Calculated properties

Task: estimate the r2SCAN meta-GGA result for neutral Al on the Fe site in FePd6Al (space group P4/mmm) (32-atom cell).
Answer: mean outward NN displacement Δr around the defect 0.002 Å and max. displacement of host atoms 0.007 Å

Q: What does r2SCAN meta-GGA give for a neutral Cu-site vacancy in TiCo4Cu (space group F-43m) (24-atom cell) (remark: doubtful)?
A: The mean outward NN displacement Δr around the defect is 0.003 Å and the max. displacement of host atoms is 0.012 Å.